Relaxed structures from a DFT study of O on As's site at the Ga core of the Frank partial of vacancy type in GaAs (F-43m)

They can include metastable forms and reference structures, such as a clean host or a free molecule. Learned potentials proposed many of the starting structures, and made any amorphous part.

The defect in the dipole's cell (As307Ga308O, charge +1), relaxed in r2SCAN:
616
Lattice="21.3215 -21.2769 -1.8854 20.0624 21.2769 1.9412 0 0 16.0337" pbc="T T T"
As 28.498 -5.205 -0.104
As 23.964 -11.874 0.049
As 30.82 -11.175 -0.049
Ga 26.279 -11.035 0.028
As 26.282 -8.579 0.023
Ga 28.527 -7.602 0.016
As 33.059 -7.442 0.025
Ga 7.866 -6.643 0.043
Ga 35.274 -6.262 0.047
As 21.732 -5.313 0.04
Ga 24.042 -4.551 0.022
As 7.917 -4.172 0.032
Ga 30.55 -3.899 0.005
Ga 10.28 -3.617 -0.031
Ga 3.359 -2.956 0.031
As 24.114 -2.122 0.019
Ga 26.39 -1.275 -0.005
As 3.502 -0.469 0.043
As 37.721 -0.353 0.049
As 19.109 -18.342 0.091
Ga 21.496 -17.579 0.094
As 21.582 -15.116 0.072
Ga 23.939 -14.337 0.059
Ga 16.945 -14.102 0.077
As 16.997 -11.637 0.07
Ga 19.342 -10.95 0.065
Ga 12.427 -10.406 0.077
As 19.37 -8.499 0.064
As 12.442 -7.951 0.09
Ga 21.69 -7.757 0.056
Ga 14.809 -7.389 0.061
As 14.844 -4.956 0.064
Ga 17.188 -4.327 0.072
As 35.296 -3.735 0.063
Ga 37.657 -2.847 0.06
As 17.238 -1.908 0.094
Ga 29.553 -1.715 0.085
Ga 19.549 -1.172 0.077
Ga 12.702 -0.588 0.097
Ga 14.953 2.123 0.219
As 12.596 1.746 0.871
Ga 9.456 7.625 1.758
As 7.361 6.205 1.932
As 14.092 7.664 1.924
Ga 11.678 11.348 1.905
Ga 27.457 -14.283 2.031
As 27.469 -11.78 2.037
Ga 29.675 -10.605 2.01
As 29.751 -8.14 2.033
Ga 25.146 -7.777 2.036
Ga 31.885 -6.777 2.038
As 25.162 -5.326 2.031
Ga 27.413 -4.394 1.968
As 31.874 -4.268 2.029
As 4.509 -3.837 2.032
Ga 6.898 -3.166 2.034
Ga 34.052 -2.924 2.046
As 27.744 -1.97 2.014
Ga 23.011 -1.258 2.042
As 7.176 -0.649 2.023
As 34.071 -0.303 2.039
Ga 4.818 0.322 2.02
Ga 31.883 0.994 2.027
As 22.998 1.167 2.04
Ga 25.31 1.92 2.016
As 4.971 2.826 2.009
As 32.159 3.473 2.018
Ga 7.376 3.619 2.015
Ga 34.544 4.031 2.023
As 25.31 4.331 2.014
As 18.537 4.523 2.046
Ga 27.649 4.916 2.016
Ga 20.827 5.298 2.028
As 34.65 6.516 2.012
As 27.726 7.349 2.003
As 20.848 7.737 1.994
Ga 30.103 7.857 2.006
Ga 23.164 8.467 1.999
Ga 16.34 8.586 1.963
As 30.123 10.315 1.998
As 23.191 10.913 1.983
As 16.31 11.028 1.951
Ga 25.529 11.598 1.988
Ga 18.617 11.864 1.965
As 25.564 14.047 1.978
As 18.641 14.32 1.957
Ga 20.983 15.102 1.967
As 21.051 17.562 1.961
As 22.683 -18.406 2.102
Ga 17.941 -17.49 2.094
As 25.118 -15.144 2.066
As 18.062 -15.012 2.08
Ga 20.423 -14.278 2.077
As 20.476 -11.815 2.068
As 13.545 -11.337 2.071
Ga 22.81 -11.048 2.056
Ga 15.897 -10.715 2.074
As 22.836 -8.59 2.053
As 15.919 -8.264 2.075
As 8.958 -7.57 2.055
Ga 18.266 -7.621 2.069
Ga 11.307 -6.964 2.064
As 18.309 -5.185 2.069
As 11.325 -4.479 2.071
Ga 20.628 -4.458 2.053
Ga 13.733 -4.109 2.071
As 20.702 -2.022 2.058
As 13.704 -1.712 2.079
Ga 16.081 -1.072 2.087
Ga 38.959 0.456 2.053
As 16.255 1.32 2.095
Ga 18.523 2.094 2.066
Ga 13.986 5.272 2.128
As 11.553 4.779 2.534
As 12.738 1.515 3.388
As 10.83 6.931 3.644
Ga 12.895 8.295 3.903
As 12.883 10.727 3.919
As 15.145 14.253 3.943
As 19.975 20.877 3.949
Ga 26.271 -11.04 4.044
As 26.276 -8.58 4.047
As 12.447 -7.937 4.045
Ga 28.5 -7.57 4.029
As 33.068 -7.456 4.043
As 28.477 -5.174 4.038
Ga 24.031 -4.552 4.048
Ga 30.544 -3.898 4.042
As 35.272 -3.734 4.049
Ga 3.36 -2.959 4.028
Ga 29.57 -1.699 4.017
Ga 26.379 -1.232 4.045
As 3.507 -0.474 4
Ga 1.169 0.397 3.996
As 30.544 0.5 4.039
Ga 35.367 0.519 4.036
As 26.412 1.142 4.046
Ga 21.871 2.008 4.05
Ga 15.037 2.119 4.028
As 8.552 2.623 4.044
As 35.62 3.048 4.031
Ga 3.751 3.655 3.995
As 28.74 4.112 4.042
As 21.92 4.442 4.037
Ga 31.126 4.477 4.036
Ga 24.231 5.163 4.042
Ga 17.428 5.349 4.046
As 31.212 6.933 4.017
Ga 33.575 7.481 4.019
As 24.278 7.598 4.001
As 17.438 7.781 3.988
Ga 26.613 8.267 3.986
Ga 19.736 8.583 3.998
As 26.643 10.701 3.986
As 19.75 11.031 3.976
Ga 29.016 11.245 4
Ga 15.129 11.774 3.951
Ga 22.078 11.79 3.983
As 22.123 14.248 3.973
Ga 24.476 14.966 3.983
Ga 17.468 15.128 3.956
As 17.508 17.597 3.953
Ga 19.879 18.4 3.959
As 19.11 -18.343 4.101
Ga 21.498 -17.582 4.106
As 21.581 -15.119 4.084
Ga 23.936 -14.342 4.074
Ga 16.944 -14.106 4.082
As 23.958 -11.877 4.063
As 16.999 -11.641 4.075
Ga 19.344 -10.95 4.072
Ga 12.435 -10.392 4.06
As 19.379 -8.5 4.069
Ga 21.702 -7.758 4.06
Ga 14.81 -7.367 4.084
Ga 7.858 -6.638 4.059
Ga 35.273 -6.261 4.057
As 21.727 -5.313 4.061
As 14.848 -4.93 4.094
Ga 17.202 -4.323 4.077
As 7.901 -4.164 4.063
Ga 37.638 -2.848 4.063
As 24.121 -2.121 4.053
As 17.256 -1.904 4.067
Ga 19.573 -1.171 4.057
Ga 12.702 -0.774 4.135
As 37.713 -0.353 4.053
Ga 8.248 0.118 4.147
As 19.57 1.259 4.092
As 15.164 4.513 4.088
Ga 10.268 -3.64 4.176
Ga 11.021 3.117 4.25
As 10.35 -1.22 4.815
Ga 28.622 1.825 4.803
Ga 9.549 7.348 5.781
As 9.589 9.899 5.83
As 7.345 6.157 5.899
As 13.986 7.537 5.939
Ga 11.68 11.322 5.925
Ga 27.492 -14.305 6.048
As 27.484 -11.797 6.038
Ga 29.706 -10.651 5.96
As 29.765 -8.17 6.004
Ga 31.883 -6.776 6.041
As 4.473 -3.851 6.041
Ga 4.669 0.341 6.03
Ga 31.944 0.876 6.04
As 4.953 2.824 5.999
As 32.157 3.411 6.031
Ga 7.374 3.607 6.017
Ga 34.531 4.022 6.034
As 25.353 4.314 6.036
Ga 27.675 5.055 6.025
Ga 20.809 5.287 6.04
As 34.649 6.509 6.026
As 27.712 7.451 6.012
As 20.86 7.728 5.997
Ga 30.107 7.879 6.015
Ga 16.246 8.518 5.98
Ga 23.174 8.468 6
As 30.132 10.332 6.007
As 23.192 10.911 5.988
As 16.278 10.982 5.962
Ga 25.534 11.579 5.996
Ga 18.591 11.841 5.975
As 25.563 14.033 5.99
As 18.626 14.304 5.964
Ga 20.972 15.092 5.972
As 21.049 17.556 5.962
As 22.694 -18.405 6.114
Ga 17.941 -17.488 6.101
As 25.137 -15.145 6.075
As 18.059 -15.01 6.089
Ga 20.419 -14.277 6.086
As 20.474 -11.814 6.077
As 13.535 -11.317 6.077
Ga 22.807 -11.045 6.067
Ga 15.895 -10.729 6.078
As 22.836 -8.587 6.065
As 15.921 -8.283 6.075
Ga 25.144 -7.772 6.056
As 8.972 -7.576 6.061
Ga 18.264 -7.627 6.073
Ga 11.356 -7.091 6.076
As 25.161 -5.321 6.063
As 18.305 -5.192 6.079
As 11.412 -4.663 6.082
Ga 20.623 -4.464 6.072
Ga 27.412 -4.385 6.104
As 31.874 -4.263 6.058
Ga 13.746 -4.007 6.097
Ga 6.839 -3.166 6.064
Ga 34.067 -2.941 6.056
As 20.676 -2.031 6.071
As 27.763 -1.964 6.061
As 13.853 -1.561 6.138
Ga 22.99 -1.268 6.062
Ga 16.202 -1.029 6.083
As 6.926 -0.633 6.084
As 34.133 -0.333 6.05
Ga 38.968 0.454 6.057
As 22.954 1.157 6.056
As 16.056 1.373 6.132
Ga 25.239 1.88 6.058
Ga 18.389 2.109 6.077
As 18.507 4.535 6.068
Ga 13.894 5.088 6.074
As 12.092 3.462 6.389
As 10.382 -1.184 7.342
Ga 28.618 1.824 7.276
As 10.683 6.905 7.853
Ga 12.824 8.215 7.937
As 12.865 10.676 7.939
As 30.819 -11.18 8.042
Ga 26.281 -11.035 8.045
Ga 28.531 -7.602 8.018
As 7.917 -4.171 8.048
Ga 10.28 -3.616 7.984
Ga 3.359 -2.956 8.046
Ga 29.564 -1.713 7.99
Ga 8.335 0.213 7.964
Ga 1.167 0.399 8.034
As 30.535 0.489 8.039
As 8.584 2.835 8.046
As 35.622 3.046 8.038
Ga 3.771 3.655 8.005
As 28.737 4.117 8.013
As 21.923 4.444 8.039
Ga 31.126 4.474 8.022
Ga 24.228 5.178 8.015
As 31.211 6.932 8.019
Ga 33.571 7.493 8.024
As 24.273 7.608 8.012
As 17.447 7.78 7.979
Ga 26.61 8.266 8.033
Ga 19.743 8.579 7.99
As 26.639 10.7 8.012
As 19.75 11.027 7.979
Ga 29.01 11.244 8.01
Ga 15.107 11.758 7.958
Ga 22.077 11.785 7.988
As 15.137 14.245 7.953
As 22.114 14.241 7.979
Ga 24.463 14.955 7.986
Ga 17.464 15.125 7.964
As 17.509 17.597 7.951
Ga 19.885 18.402 7.963
As 20 20.879 7.955
As 19.11 -18.341 8.107
Ga 21.497 -17.578 8.109
As 21.583 -15.116 8.089
Ga 23.939 -14.337 8.075
Ga 16.943 -14.104 8.093
As 23.965 -11.874 8.067
As 16.996 -11.638 8.086
Ga 19.341 -10.951 8.08
Ga 12.427 -10.406 8.094
As 26.285 -8.579 8.059
As 19.37 -8.5 8.077
As 12.442 -7.951 8.105
Ga 21.69 -7.757 8.066
Ga 14.808 -7.389 8.074
As 33.058 -7.445 8.057
Ga 7.866 -6.642 8.06
Ga 35.273 -6.264 8.073
As 21.732 -5.312 8.082
As 14.844 -4.957 8.075
Ga 24.042 -4.549 8.075
Ga 17.188 -4.328 8.078
Ga 30.549 -3.902 8.083
As 35.295 -3.736 8.055
Ga 37.656 -2.848 8.068
As 24.118 -2.12 8.076
As 17.239 -1.909 8.1
Ga 26.394 -1.271 8.066
Ga 19.55 -1.173 8.077
Ga 12.702 -0.588 8.11
As 3.502 -0.47 8.059
As 37.721 -0.354 8.065
Ga 35.376 0.519 8.057
As 26.424 1.115 8.065
As 19.566 1.257 8.051
Ga 21.863 2.012 8.055
As 15.108 4.527 8.116
Ga 17.386 5.349 8.078
As 28.495 -5.204 8.165
Ga 14.952 2.122 8.231
Ga 10.714 4.391 8.164
As 12.596 1.746 8.883
Ga 9.454 7.62 9.821
As 14.092 7.662 9.937
Ga 11.676 11.345 9.934
As 31.951 -4.292 10.042
As 4.509 -3.836 10.049
As 7.176 -0.649 10.04
Ga 4.818 0.321 10.038
Ga 31.88 0.974 10.048
As 4.97 2.825 10.027
As 32.157 3.459 10.039
Ga 7.375 3.617 10.037
Ga 34.542 4.026 10.04
As 25.302 4.343 10.04
Ga 27.644 4.918 10.036
Ga 20.825 5.3 10.041
As 7.359 6.203 9.959
As 34.649 6.512 10.029
As 27.724 7.351 10.021
As 20.846 7.738 10.008
Ga 30.102 7.857 10.024
Ga 23.162 8.472 10.012
Ga 16.34 8.584 9.977
As 30.122 10.315 10.015
As 23.19 10.916 9.998
As 16.309 11.026 9.964
Ga 25.528 11.6 10.005
Ga 18.617 11.863 9.979
As 25.564 14.048 9.994
As 18.641 14.32 9.969
Ga 20.983 15.101 9.981
As 21.051 17.562 9.973
As 22.684 -18.403 10.119
Ga 17.943 -17.491 10.11
As 25.118 -15.139 10.084
As 18.06 -15.014 10.097
Ga 20.421 -14.281 10.094
Ga 27.457 -14.276 10.054
As 20.469 -11.82 10.084
As 27.467 -11.765 10.061
As 13.541 -11.343 10.087
Ga 22.803 -11.056 10.072
Ga 15.892 -10.72 10.09
Ga 29.644 -10.535 10.08
As 22.81 -8.602 10.068
As 15.913 -8.27 10.09
As 29.685 -8.026 10.114
Ga 25.109 -7.791 10.061
As 8.958 -7.57 10.071
Ga 18.257 -7.626 10.082
Ga 11.306 -6.964 10.08
Ga 31.886 -6.805 10.077
As 25.151 -5.348 10.103
As 18.284 -5.19 10.084
As 11.324 -4.48 10.086
Ga 20.594 -4.458 10.07
Ga 13.732 -4.111 10.082
Ga 6.898 -3.166 10.05
Ga 34.125 -2.908 10.061
As 20.667 -2.022 10.07
As 13.703 -1.714 10.091
Ga 22.964 -1.251 10.06
Ga 16.08 -1.073 10.095
As 34.086 -0.3 10.057
Ga 38.963 0.457 10.066
As 22.984 1.173 10.061
As 16.253 1.319 10.107
Ga 25.295 1.936 10.06
Ga 18.52 2.094 10.077
As 18.536 4.523 10.059
Ga 13.989 5.269 10.143
As 27.707 -2.086 10.171
Ga 27.448 -4.544 10.323
As 11.56 4.767 10.554
As 12.741 1.508 11.4
As 10.845 6.912 11.677
Ga 12.904 8.288 11.922
As 12.895 10.719 11.937
Ga 28.382 -7.249 12.047
Ga 3.361 -2.959 12.045
Ga 29.418 -1.675 12.032
As 3.507 -0.474 12.017
Ga 1.171 0.399 12.013
Ga 15.039 2.116 12.044
As 35.622 3.047 12.048
Ga 3.752 3.658 12.013
As 31.207 6.924 12.033
Ga 33.57 7.474 12.036
As 24.273 7.611 12.017
As 17.44 7.78 12.002
Ga 26.611 8.269 12.004
Ga 19.737 8.583 12.014
As 26.642 10.703 12.003
As 19.751 11.032 11.991
Ga 29.015 11.246 12.016
Ga 15.137 11.77 11.968
Ga 22.079 11.791 11.999
As 15.156 14.249 11.958
As 22.123 14.249 11.989
Ga 24.477 14.967 12
Ga 17.477 15.129 11.972
As 17.515 17.598 11.961
Ga 19.884 18.4 11.973
As 19.978 20.877 11.965
As 19.113 -18.34 12.119
Ga 21.501 -17.578 12.124
As 21.584 -15.113 12.101
Ga 23.94 -14.329 12.091
Ga 16.939 -14.113 12.099
As 23.963 -11.859 12.08
As 16.991 -11.648 12.092
Ga 19.335 -10.959 12.089
Ga 26.279 -11.011 12.061
Ga 12.433 -10.395 12.076
As 19.359 -8.51 12.086
As 26.273 -8.535 12.064
As 12.444 -7.94 12.061
Ga 21.677 -7.771 12.076
As 33.094 -7.472 12.061
Ga 14.807 -7.371 12.101
Ga 7.859 -6.638 12.076
Ga 35.295 -6.266 12.075
As 21.67 -5.328 12.078
O 28.079 -5.31 12.053
As 14.835 -4.933 12.11
Ga 23.956 -4.568 12.066
Ga 17.185 -4.324 12.093
As 7.902 -4.164 12.08
As 35.313 -3.737 12.066
Ga 30.865 -3.564 12.06
Ga 37.669 -2.844 12.08
As 24.022 -2.134 12.071
As 17.238 -1.905 12.084
Ga 26.272 -1.279 12.065
Ga 19.549 -1.167 12.073
As 37.724 -0.351 12.071
As 30.538 0.465 12.054
Ga 35.379 0.521 12.053
As 26.393 1.105 12.062
As 19.557 1.262 12.108
Ga 21.854 2.015 12.066
As 8.554 2.62 12.062
As 28.732 4.093 12.055
As 21.913 4.448 12.054
As 15.167 4.509 12.102
Ga 31.12 4.465 12.053
Ga 24.221 5.181 12.059
Ga 17.43 5.347 12.062
Ga 10.27 -3.641 12.193
Ga 12.706 -0.779 12.151
Ga 8.249 0.116 12.165
Ga 11.025 3.105 12.267
As 10.352 -1.221 12.833
Ga 28.61 1.801 12.807
Ga 27.453 -4.536 13.783
Ga 9.548 7.353 13.797
As 9.589 9.916 13.849
Ga 29.672 -10.577 13.926
As 27.732 -2.079 13.939
As 7.346 6.16 13.916
Ga 11.695 11.311 13.942
As 27.482 -11.781 14.048
As 29.696 -8.05 13.959
Ga 31.884 -6.799 14.037
As 25.155 -5.343 14.025
Ga 4.669 0.342 14.047
Ga 25.221 1.895 14.046
As 4.954 2.826 14.016
As 32.153 3.395 14.043
Ga 7.376 3.606 14.034
As 25.343 4.323 14.043
Ga 27.671 5.047 14.036
As 34.644 6.502 14.042
As 27.71 7.445 14.026
As 13.997 7.531 13.955
As 20.859 7.73 14.015
Ga 30.105 7.876 14.03
Ga 16.254 8.516 13.997
Ga 23.171 8.473 14.02
As 30.13 10.329 14.023
As 23.191 10.915 14.006
As 16.287 10.98 13.979
Ga 25.534 11.58 14.013
Ga 18.597 11.841 13.992
As 25.563 14.035 14.007
As 18.632 14.305 13.981
Ga 20.976 15.093 13.989
As 21.05 17.557 13.979
As 22.696 -18.402 14.132
Ga 17.939 -17.49 14.119
As 25.137 -15.139 14.09
As 18.057 -15.012 14.106
Ga 20.416 -14.28 14.103
Ga 27.493 -14.297 14.06
As 20.467 -11.819 14.094
As 13.532 -11.32 14.094
Ga 22.799 -11.053 14.084
Ga 15.891 -10.732 14.096
As 22.809 -8.599 14.083
As 15.914 -8.287 14.094
Ga 25.106 -7.785 14.063
As 8.972 -7.577 14.078
Ga 18.256 -7.631 14.094
Ga 11.356 -7.093 14.094
As 18.28 -5.196 14.098
As 11.41 -4.664 14.101
Ga 20.589 -4.464 14.089
As 31.953 -4.284 14.08
Ga 13.744 -4.008 14.118
As 4.473 -3.851 14.059
Ga 6.839 -3.167 14.081
Ga 34.142 -2.923 14.075
As 20.637 -2.031 14.093
Ga 22.939 -1.262 14.077
Ga 16.201 -1.03 14.107
As 6.926 -0.634 14.101
As 34.145 -0.329 14.066
Ga 38.973 0.457 14.078
Ga 31.937 0.854 14.055
As 22.939 1.162 14.068
Ga 18.385 2.11 14.098
Ga 34.526 4.014 14.051
As 18.506 4.535 14.088
Ga 13.899 5.082 14.091
Ga 20.807 5.289 14.059
As 13.853 -1.562 14.16
As 16.053 1.373 14.152
As 12.102 3.449 14.403
Ga 28.62 1.82 15.279
As 10.383 -1.185 15.36
As 10.7 6.889 15.851
Ga 8.335 0.21 15.98
As 26.416 1.11 16.023
Ga 3.772 3.659 16.021
As 28.737 4.11 16.025
Ga 31.125 4.472 16.03
Ga 24.228 5.178 16.03
As 31.209 6.93 16.033
Ga 33.569 7.491 16.04
As 24.273 7.608 16.03
As 17.449 7.78 16
Ga 12.834 8.21 15.952
Ga 26.611 8.264 16.047
Ga 19.744 8.58 16.01
As 12.878 10.67 15.955
As 26.639 10.698 16.028
As 19.752 11.028 15.998
Ga 29.01 11.243 16.026
Ga 15.117 11.756 15.974
Ga 22.078 11.785 16.008
As 15.151 14.243 15.971
As 22.114 14.241 15.998
Ga 24.463 14.955 16.004
Ga 17.473 15.127 15.982
As 17.517 17.599 15.976
Ga 19.891 18.403 15.983
As 20.003 20.881 15.974
Ga 1.168 0.401 16.053
As 30.533 0.486 16.053
Ga 35.374 0.518 16.083
As 19.565 1.257 16.073
Ga 21.862 2.012 16.073
As 8.585 2.831 16.061
As 35.621 3.045 16.056
As 21.922 4.445 16.058
As 15.108 4.527 16.138
Ga 17.386 5.349 16.099
Ga 10.72 4.377 16.174
